{"formula": "KSrGeNbO6", "sg": "P4/nmm", "xc": "r2SCAN", "ΔH_f [eV per atom]": -2.6}